Task: estimate the transition-state theory on optB88-vdW//r2SCAN+rVV10 result for the reaction [C4H9S]* + Hf(NMe2)4 → NMe2* + [C4H9S]Hf(NMe2)3 (Hf(NMe2)4 = tetrakis(dimethylamido)hafnium) at a full inhibitor layer of butanethiol (bound by BuSH → C4H9S* + ½ H2; 5.6 per nm²) on bare Cu(110) (1.08 nm² cell, gas at 10 Pa) (remark: not checked against measurements; a structure isn't fully relaxed; a surface atom is drawn up, over an unknown barrier; an inhibitor lifts off the surface, over an unknown barrier; from a constrained structure, not a true saddle; includes a rearrangement of the surface; the final products' energy is unknown; the top may be a constrained point on the way into the layer; with estimated vibrations).
Answer: log10 of the net rate per site in s⁻¹, ignoring competing reactions (150 °C) -25.2, log10 of the net rate per site in s⁻¹, ignoring competing reactions (250 °C) -21.4 and log10 of the net rate per site in s⁻¹, ignoring competing reactions (350 °C) -18.8

Q: What does transition-state theory on r2SCAN+rVV10 give for the reaction O-H* + RuO4 → O-RuO3(OH)* on Cu2O(100) with 5.6 bridging OH per nm² (a model of copper's native oxide) (1.43 nm² cell, gas at 10 Pa) (remark: this method missed its lab check on sticking probabilities; a lower path may exist; a structure isn't fully relaxed; an electron probably moves on adsorption; the path was followed in a higher electronic state; the product can fall back, so it assumes a further step that takes 1 s)?
A: The log10 of the net rate per site in s⁻¹, ignoring competing reactions (150 °C) is -4.8, the log10 of the net rate per site in s⁻¹, ignoring competing reactions (250 °C) is -4.2, the log10 of the net rate per site in s⁻¹, ignoring competing reactions (350 °C) is -3.8 and the log10 of the net rate per site in s⁻¹, ignoring competing reactions (450 °C) is -3.5.

Task: estimate the transition-state theory on rev-vdW-DF2//r2SCAN+rVV10 result for the reaction [C2H3O2]* + HfCp2Cl2 → Cl* + [C2H3O2]Hf(C5H5)2Cl* (HfCp2Cl2 = dichlorobis(cyclopentadienyl)hafnium) at a full inhibitor layer of acetic acid (bound by AcOH + OH* → C2H3O2* + H2O; 6.7 per nm²) on amorphous HfO2 surface bearing 6.7 OH groups per nm² (supercell area 1.19 nm², p_gas = 10 Pa) (remark: not checked against measurements; a higher saddle may lie on the way; an unconfirmed saddle; in the adsorbed product the ligand only bridges to the surface; one patch of a glass that a learned potential made; the product can fall back, so it assumes a further step that takes 1 s; with estimated vibrations).
Answer: log10 of the net rate per site in s⁻¹, ignoring competing reactions (150 °C) -20.4, log10 of the net rate per site in s⁻¹, ignoring competing reactions (250 °C) -19.4 and log10 of the net rate per site in s⁻¹, ignoring competing reactions (350 °C) -18.8

Q: What does transition-state theory on r2SCAN+rVV10 give for the reaction PhPO3H2 → C6H6O3P* + H* (by O-H scission, opening one of the surface's Si-O bonds; PhPO3H2 = phenylphosphonic acid) on amorphous SiO2 surface bearing 4.1 OH groups per nm² (supercell area 1.45 nm², p_gas = 10 Pa) (remark: this method missed its lab check on sticking probabilities; one patch of a glass that a learned potential made; the product can fall back, so it assumes a further step that takes 1 s; the slab has a lower form; with estimated vibrations)?
A: The log10 of the net rate per site in s⁻¹, ignoring competing reactions (150 °C) is -4.1, the log10 of the net rate per site in s⁻¹, ignoring competing reactions (250 °C) is -3.9, the log10 of the net rate per site in s⁻¹, ignoring competing reactions (350 °C) is -5.7 and the log10 of the net rate per site in s⁻¹, ignoring competing reactions (450 °C) is -7.2.

Q: What does transition-state theory on optB88-vdW//r2SCAN+rVV10 give for the reaction N-H* + HfCl4 → N-HfCl3* + HCl at a full inhibitor layer of CF3COOH (bound by CF3COOH + NH2* → C2O2F3* + NH3; 3.4 per nm²), less one molecule per cell, on amorphous Si3N4 surface with 4.3 NH2 nm⁻² and 4.3 NH nm⁻² (supercell area 1.16 nm², p_gas = 10 Pa) (remark: not checked against measurements; its edge-sharing tetrahedra may be unusually reactive; one patch of a glass that a learned potential made; the slab has a lower form; with estimated vibrations)?
A: The log10 of the net rate per site in s⁻¹, ignoring competing reactions (150 °C) is 1.0, the log10 of the net rate per site in s⁻¹, ignoring competing reactions (250 °C) is 0.6 and the log10 of the net rate per site in s⁻¹, ignoring competing reactions (350 °C) is 0.3.

Task: estimate the transition-state theory on HSE06-D3(BJ)//r2SCAN+rVV10 result for the reaction C5H13O3Si* + H* → C5H14O3Si at a full inhibitor layer of trimethoxy(propyl)silane (bound by Si(nPr)(OMe)3 + H* → SiC5H13O2* + CH4O; 2.0 per nm²) on amorphous TiO2 surface bearing 4.1 OH groups per nm² (surface cell area 1.46 nm²) (remark: r2SCAN+rVV10 missed its lab check on layers' densities and losses; one patch of a glass that a learned potential made; the loss may only thin the layer; with estimated vibrations).
Answer: log10 of the net rate per site in s⁻¹, ignoring competing reactions (150 °C) -11.3, log10 of the net rate per site in s⁻¹, ignoring competing reactions (250 °C) -5.3, log10 of the net rate per site in s⁻¹, ignoring competing reactions (350 °C) -1.3 and log10 of the net rate per site in s⁻¹, ignoring competing reactions (450 °C) 1.6

Q: What does transition-state theory on rev-vdW-DF2//r2SCAN+rVV10 give for the reaction Hf(NMe2)4 → C8H23HfN4* + H* (by C-H scission; Hf(NMe2)4 = tetrakis(dimethylamido)hafnium) at a full inhibitor layer of 3-hexyne (bound by hexyne → C6H9* + ½ H2; 3.4 per nm²), less one molecule per cell, on bare tungsten(110) (supercell area 1.48 nm², p_gas = 10 Pa) (remark: not checked against measurements; assumes that the H is carried off; with estimated vibrations)?
A: The log10 of the net rate per site in s⁻¹, ignoring competing reactions (150 °C) is -6.3, the log10 of the net rate per site in s⁻¹, ignoring competing reactions (250 °C) is -6.4 and the log10 of the net rate per site in s⁻¹, ignoring competing reactions (350 °C) is -6.4.

Task: estimate the transition-state theory on r2SCAN+rVV10 result for the reaction RuCp2 → C10H9Ru* + H* (by C-H scission, on the surface's metal atoms; RuCp2 = bis(cyclopentadienyl)ruthenium) at a full inhibitor layer of trimethoxy(propyl)silane (bound by Si(nPr)(OMe)3 → SiC5H13O2* + CH3O*; 1.7 per nm²) on TiN(100) (clean surface) (supercell area 1.78 nm², p_gas = 10 Pa) (remark: not checked against measurements; assumes that the H is carried off; no saddle was found; the products lie above the transition state; with estimated vibrations).
Answer: log10 of the net rate per site in s⁻¹, ignoring competing reactions (150 °C) -19.5, log10 of the net rate per site in s⁻¹, ignoring competing reactions (250 °C) -15.5 and log10 of the net rate per site in s⁻¹, ignoring competing reactions (350 °C) -12.8

Task: estimate the transition-state theory on optB88-vdW//r2SCAN+rVV10 result for the reaction C4H10N* → C4H9N + H* at a full inhibitor layer of butylamine (bound by BuNH2 → C4H10N* + ½ H2; 5.9 per nm²) on bare molybdenum(110) (surface cell area 1.54 nm²) (remark: r2SCAN+rVV10 missed its lab check on layers' densities and losses; a lower path may exist; the loss may only thin the layer).
Answer: log10 of the net rate per site in s⁻¹, ignoring competing reactions (150 °C) -4.4, log10 of the net rate per site in s⁻¹, ignoring competing reactions (250 °C) 0.1, log10 of the net rate per site in s⁻¹, ignoring competing reactions (350 °C) 3.2 and log10 of the net rate per site in s⁻¹, ignoring competing reactions (450 °C) 5.4

Q: What does transition-state theory on r2SCAN+rVV10 give for the reaction Mo(CO)6 → Mo(CO)5* + CO at a full inhibitor layer of ethanethiol (bound by EtSH + OH* → C2H5S* + H2O; 4.5 per nm²) on amorphous Al2O3 surface bearing 7.2 OH groups per nm² (supercell area 1.11 nm², p_gas = 10 Pa) (remark: not checked against measurements; from a constrained structure, not a true saddle; one patch of a glass that a learned potential made; the slab has a lower form; with estimated vibrations)?
A: The log10 of the net rate per site in s⁻¹, ignoring competing reactions (150 °C) is -28.8, the log10 of the net rate per site in s⁻¹, ignoring competing reactions (250 °C) is -23.3 and the log10 of the net rate per site in s⁻¹, ignoring competing reactions (350 °C) is -19.5.

Task: estimate the transition-state theory on rev-vdW-DF2//r2SCAN+rVV10 result for the reaction HfCl4 → HfCl3* + Cl* at a full inhibitor layer of (dimethylamino)trimethylsilane (bound by SiMe3(NMe2) → SiC5H14N* + ½ H2; 1.9 per nm²) on bare ruthenium(0001) (supercell area 1.57 nm², p_gas = 10 Pa) (remark: not checked against measurements; from a constrained structure, not a true saddle; the inhibitors move aside, over an unknown barrier; the top may be a constrained point on the way into the layer; with estimated vibrations).
Answer: log10 of the net rate per site in s⁻¹, ignoring competing reactions (150 °C) -5.8, log10 of the net rate per site in s⁻¹, ignoring competing reactions (250 °C) -4.6 and log10 of the net rate per site in s⁻¹, ignoring competing reactions (350 °C) -3.9

Task: estimate the transition-state theory on rev-vdW-DF2//r2SCAN+rVV10 result for the reaction O-H* + RuO4 → O* and (RuO4·H)* on a-MoO3 surface (4.1 OH nm⁻²) representing the native oxide of molybdenum (supercell area 1.46 nm², p_gas = 10 Pa) (remark: this method missed its lab check on sticking probabilities; a lower path may exist; one patch of a glass that a learned potential made; the product can fall back, so it assumes a further step that takes 1 s; with estimated vibrations).
Answer: log10 of the net rate per site in s⁻¹, ignoring competing reactions (150 °C) -20.9, log10 of the net rate per site in s⁻¹, ignoring competing reactions (250 °C) -19.2, log10 of the net rate per site in s⁻¹, ignoring competing reactions (350 °C) -17.9 and log10 of the net rate per site in s⁻¹, ignoring competing reactions (450 °C) -17.0